DFT results

TaN [P-6m2], Ar trapped at a vacancy of N / r²SCAN+rVV10 on rescaled r²SCAN geometries (remark: not checked against measurements; the small cell strains the interstitial, raising its energy; a lower, broken-up form of the interstitial isn't counted) / log₁₀ cv for 50% Ar trapping at 100 °C (cv in vacancies per host atom) -106.1 / log₁₀ cv for 50% Ar trapping at 400 °C (cv in vacancies per host atom) -58.6 / log₁₀ cv for 50% Ar trapping at 800 °C (cv in vacancies per host atom) -36.6